Calculated properties

Within r²SCAN on HSE06 geometries, Ni on B's site in BN in F-43m (charge +1, spin 1, about Cs symmetry, nucleus: B with 4 N at 1.55 to 1.56 Å, 2.63 Å from the atom with the most spin, mean of 3 alike) is found to have a ¹¹B quadrupolar coupling constant CQ of 0.43 MHz and a Voronoi spin population of the atom of 0.005 electrons.